DFT results

Ba3PtZrS6 [Cc] by r2SCAN → bulk elastic modulus 45 GPa
tetragonal CsNi10Sn2Te4 [No. 123] by r²SCAN+rVV10 → bulk elastic modulus 39 GPa
Ni5Ta11O32 [Cmmm] by r2SCAN → bulk elastic modulus 208 GPa
Ga7P7H3Cl3 [Pmn21] by r²SCAN+rVV10 → bulk elastic modulus 38 GPa
orthorhombic ZnTa2O6 [No. 60] by r2SCAN → bulk elastic modulus 182 GPa
tetragonal Li3Rh4AgCd4Sn4 [No. 111] by r²SCAN+rVV10 → bulk elastic modulus 108 GPa
K2PbCdSe4 [I-42m] by r²SCAN+rVV10 → bulk elastic modulus 25 GPa
monoclinic Hf3Zr3O10Se2 [No. 7] by r²SCAN+rVV10 → bulk elastic modulus 188 GPa
hexagonal Y3CuSiSe7 [No. 173] by r2SCAN → bulk elastic modulus 60 GPa
monoclinic Li3Mg2Be2Al3S10 [No. 4] by r2SCAN → bulk elastic modulus 59 GPa
rhombohedral W2TeSe3 [No. 160] by r²SCAN+rVV10 → bulk elastic modulus 47 GPa
tetragonal NiIn3 [No. 136] by r2SCAN → bulk elastic modulus 70 GPa
hexagonal Nb12Al3C8 [No. 193] by r2SCAN → bulk elastic modulus 212 GPa
α-MoO3 by r²SCAN+rVV10 → bulk elastic modulus 61 GPa
hexagonal LaTa2Ru3 [No. 191] by r2SCAN → bulk elastic modulus 178 GPa
WCo7 [P-6m2] by r2SCAN → bulk elastic modulus 231 GPa